First-principles data

Task: estimate the TASK result for interstitial H near the Si(111)/Si3N4 interface (1.3 Å into the amorphous Si3N4 from interface 2, bonded to 1 N at charge +1, bonded to 1 N at charge -1) (remark: one site in one model; shallow levels aren't counted; its rebonding leaves an atom further out short of a bond; the H stays a proton, with its electrons on the stack's own atoms).
Answer: charge state of lowest formation energy with EF at the silicon valence band edge 1 e and most stable charge state for a Fermi level at the Si conduction-band edge -1 e

Task: estimate the TASK result for an O vacancy near the interface of Hf0.5Zr0.5O2/SiO2 on Si(001) (1.7 Å into the amorphous Hf0.5Zr0.5O2 from interface 2, the first interface of SiO2 with Hf0.5Zr0.5O2, at a site bonded to 3 Hf) (remark: one site in one model; shallow levels aren't counted; a lower structure may be missing).
Answer: charge state of lowest formation energy with EF at the silicon valence band edge 2 e and most stable charge state for a Fermi level at the Si conduction-band edge 0.00 e

Q: What does r²SCAN give for the N_2O≡Si• dangling bond with added S, near the Si4O5N2/Si(001) interface (1.9 Å into the amorphous Si4O5N2 from interface 1) (remark: one site in one model; shallow levels aren't counted; a lower structure may be missing)?
A: The charge state of lowest formation energy with EF at the silicon valence band edge is 0.00 e and the most stable charge state for a Fermi level at the Si conduction-band edge is -1 e.

Q: What does r²SCAN give for B_Si near the SiO2/Si(001) interface (0.6 Å into the Si from interface 1) (remark: one site in one model; shallow levels aren't counted)?
A: The charge state of lowest formation energy with EF at the silicon valence band edge is 0.00 e and the most stable charge state for a Fermi level at the Si conduction-band edge is -1 e.

Task: estimate the HISS result for a near-interface Si vacancy in Si2N2O/Si(001) (0.9 Å into the Si from interface 1, at a site bonded to 2 N + 2 Si) (remark: one site in one model; shallow levels aren't counted; a nearby site is lower; a lower state of another sort isn't counted; includes a wider rearrangement of the stack; the carrier is trapped on other atoms nearby; its rebonding leaves an atom further out short of a bond).
Answer: charge state of lowest formation energy with EF at the silicon valence band edge 2 e and most stable charge state for a Fermi level at the Si conduction-band edge -1 e